Computed values

crystal, symmetry, case, theory, result
hcp La, P63/mmc, +1% biaxial strain in the (0001) plane, r²SCAN, density of states within about 0.2 eV of the Fermi level 1.457 states/eV per atom; mean Fermi velocity 4.461 10⁵ m/s
ordered HgS0.5Te0.5, "R3m, #160", +1.5% uniaxial strain along [11-20], GGA-PBEsol, density of states within about 0.2 eV of the Fermi level 0.072 states/eV per atom